When the reaction Al-O + HBr → Al-Br + H-O of one molecule with one Al-O bond in amorphous Al3O3N (at one 1.84 Å bond picked as typical, with the attacked Al bonded to 4 O and 1 N, and the leaving O to 3 Al at angles of 95° and 122° to the bond) is calculated with r2SCAN+rVV10 (remark: this method missed its lab check on reaction energies; a learned potential made the glass; other bonds change too; the search is unsure in glasses with a metal; the attacked bond doesn't fully break), the reaction energy relative to the gas-phase molecule and the pristine glass (negative = exothermic) is 3.40 eV.

We ran DD-PBE0 on HSE06 geometries on a tungsten atom occupying a hafnium lattice site neighboring a missing oxygen atom in HfZrO4 (Pc, monoclinic) (polar orthorhombic phase, Hf and Zr in alternate (001) planes, charge -1, spin 1/2, on the O site with 1 Hf and 2 Zr at a mean 2.11 Å, about C1 symmetry, nucleus: O with 2 Zr at 2.02 to 2.19 Å and 1 Hf at 2.11 Å, 3.56 Å from the atom with the most spin) (remark: this charge is never the stable one; the ground state is unsure) and found that its isotropic part of the ¹⁷O hyperfine tensor is -4.37 MHz, its ¹⁷O anisotropic hfi parameter (A∥ − a)/2 is -1.63 MHz, its ¹⁷O quadrupolar coupling constant CQ is 1.35 MHz and its Voronoi atomic spin population ρ is 0.015 electrons.

When an N atom (bonded to 5 Ti at 2.05 to 2.15 Å and 1 Al at 2.32 Å; bonded to the added Al; in the electrode's outer plane) at Al on Zr's site (2.4 Å into the monoclinic ZrO2(010) from the electrode's outer plane) in a stack of TiN(001)/monoclinic ZrO2(010)/TiN(001) capacitor is calculated with r2SCAN ΔSCF (remark: atoms' shifts narrowly missed their lab check; one small model of the interface; the stack has a lower, rebuilt form; includes a wider rearrangement of the stack; the stack's own moments are left out), the N 1s CLS vs. the same atom with the defect absent is -0.20 eV.

We ran r2SCAN+rVV10//rev-vdW-DF2 on HCHO(a) → HCO(a) + H(a) on the Rh(111) surface with a preadsorbed fluorine density of 11.9 atoms/nm² (supercell area of 1.01 nm²) (remark: not checked against measurements; an adsorbed state may be short-lived; the slab's lower magnetic state isn't used) and found that its reaction energy with each species adsorbed separately is 1.05 eV.

We ran rev-vdW-DF2 on the reaction Pt(CH3)3(Cp)* → Pt(cyclo[CCHCHCHCH])(CH3)3* + H* on Si-terminated PtSi(011) (axes b < a < c) precovered with 3.8 CH3 per nm² (supercell area of 1.58 nm²) and found that its transition-state C–H bond length for the bond being broken is 1.65 Å, its imaginary frequency of the transition state (magnitude, rigid slab) is 1171 cm^-1, its net Bader charge of the adsorbate at the transition state is -0.95 e and its ΔE_ZPE‡ for the forward reaction is -0.24 eV.

When solid Cr(C8H11)2 (C8H11 has SMILES CC1(C)C=C[CH-]C=C1) (crystallizing as discrete molecules in P212121, with Z = 4 for the primitive cell) is calculated with r2SCAN+rVV10//rev-vdW-DF2 (remark: the same calculation in rev-vdW-DF2 missed its lab check on differences between like compounds), the electronic energy change on sublimation (no vibrational terms) is 97.6 kJ mol⁻¹ and the approximate solid-to-gas enthalpy change at 298 K (static energy change − 2RT) is 92.7 kJ mol⁻¹.

We ran r2SCAN with HSE06 band edges + a polaron self-interaction correction on a cerium atom occupying a germanium lattice site in α-quartz GeO2 (remark: such peaks were too low in GaN; not checked against measurements) and found that its emission maximum assuming radiative electron capture by a center of charge +1 is 2.45 eV.

We ran r2SCAN meta-GGA on an O atom (bonded to 3 In and 1 Zn; 2.47 Å from the defect) at an O vacancy holding one H (charge -1; as H on metal; the missing O was bonded to 3 In; nearest metals In at 1.7 Å, In at 1.9 Å, In at 2.3 Å, Zn at 3.0 Å and In at 3.8 Å) in amorphous ternary oxide containing indium and zinc in a mole ratio of 5 to 1 (remark: not checked against measurements; a learned potential made the glass; it may ionize in a larger cell; metals trap two of the electrons, and in HSE06 such forms are almost never as stable as charge +1; without the cell's charged background, about 0.2 eV higher per unit of positive charge; with the core hole its sign may differ) and found that its initial-state O 1s binding energy relative to the average for oxygen in the defect-free film is 0.06 eV and its defect-induced initial-state shift in the O 1s binding energy of the same atom is 0.04 eV.

We ran r2SCAN meta-GGA on an In atom (bonded to 5 O; 3.76 Å from the defect) at an O vacancy (charge +2; the missing O was bonded to 3 In and 1 Ga; nearest metals In at 2.3 Å, In at 2.4 Å, Ga at 2.4 Å, In at 2.5 Å and Ga at 3.7 Å) in amorphous In-Ga-Zn-O (In:Ga:Zn = 3:2:1) (remark: not checked against measurements; a learned potential made the glass; without the cell's charged background, about 0.2 eV higher per unit of positive charge; with the core hole its sign may differ) and found that its initial-state In 1s binding energy relative to the average for indium in the defect-free film is -0.07 eV and its defect-induced initial-state shift in the In 1s binding energy of the same atom is 0.04 eV.

We ran PBEsol on HSE06 geometries on Ca on Al's site next to Ge on Al's site in wurtzite AlN (P63mc) (charge +1, spin 1/2, about C1 symmetry, nucleus: Al with 4 N at 1.86 to 1.90 Å, 1.9 Å from the atom with the most spin, the lower in isotropic coupling's size of 2 such) (remark: the isotropic part lacks core polarization) and found that its isotropic ²⁷Al HFCC is -19.7 MHz and its ²⁷Al dipolar hyperfine coupling b (A∥ = a_iso + 2b) is 0.44 MHz.

When RuCp2 adsorbed on bare Ge(111), with adatoms and rest atoms (2×2) (adsorbed without dissociation, 0.60/nm²) is calculated with r2SCAN+rVV10, the shortest Ru-Ge bond length between adsorbate and surface is 2.98 Å and the largest Ru-C bond length change upon adsorption is 0.066 Å.

We ran HSE06 hybrid DFT on substitutional tellurium neighboring the chlorine interstitial in diamond cubic Si (Fd-3m, cubic) (lowest-energy configuration for each charge state) and found that its relaxation volume at charge +1, Fermi level at the top of the valence band is 31.1 Å³, its ΔV_rel (q = +1, EF = EC) is 28.2 Å³, its (dE_f/dε_∥)_min over orientations, (001) biaxial strain, tension positive, q = +1, EF = E_VBM is -266 meV/%, its max. slope of formation energy vs. (001) biaxial tensile strain across orientational variants of the defect, q = +1, EF = VBM is -219 meV/%, its lowest slope of formation energy vs. tensile strain among defect orientations, uniaxial stress along [110], charge +1, Fermi level at the valence band maximum is -223 meV/% and its upper limit over orientations of the formation energy vs. tensile strain slope, uniaxial stress along [110], charge +1, Fermi energy at the valence band edge is -25 meV/%.

When cleavage of the Si–O bond of a Si(OH)2-O unit in the ring cluster Si(OH)2O(SiH2O)4 (modelling SiO2) by H2F3⁻ in aqueous solution (associative pathway, 3 additional explicit waters, etchant concentration 1 mol/L) is calculated with ωB97M-V/SMD//B3LYP-D4 (remark: this method missed its lab check; the change with temperature is unreliable), the Gibbs energy of activation at 80 °C taken as the largest increase from the reactants or any preceding minimum is 48.6 kJ mol⁻¹ and the log₁₀(k_TST/s⁻¹) per bond (80 °C, [etchant] = 1 M) is 5.7.

When an In atom (bonded to 5 O at 2.04 to 2.26 Å) in amorphous In-Ga oxide (In:Ga = 1:2) (defect-free, quenched sample 3) is calculated with HSE06 on r2SCAN geometries (remark: such values missed their lab check, which had only other elements; a learned potential made the glass), the indium-115 quadrupolar coupling C_Q is -178 MHz.

We ran binary-encounter-Bethe (BEB) theory on G0W0 levels//ωB97X-D3(BJ) on gaseous Sn(OH)(Me-amd) (name: (N,N'-dimethylacetamidinato)(hydroxo)tin) (remark: not checked against measurements) and found that its total electron-impact ionization cross section at 10 eV is 0.629 Å², its total electron-impact ionization cross section at 12 eV is 1.73 Å², its total electron-impact ionization cross section at 15 eV is 3.92 Å², its total electron-impact ionization cross section at 20 eV is 8.65 Å², its total electron-impact ionization cross section at 30 eV is 15.3 Å² and its total electron-impact ionization cross section at 50 eV is 20.8 Å².

When a carbon atom occupying an aluminum lattice site neighboring a missing oxygen atom in corundum (Al2O3) (overall spin moment 1 μB when the defect charge is 0, 2 μB when it is -1) is calculated with r2SCAN meta-GGA (remark: it has rearranged away from the named sites; one charge is never the lowest (negative U); the same atoms are lower as another defect; a lower electronic state was found; such values missed their lab check), the reorganization energy in charge state 0, from the optimized geometry of charge state -1 is 1.85 eV and the reorganization energy in charge state -1, from the optimized geometry of charge state 0 is 3.72 eV.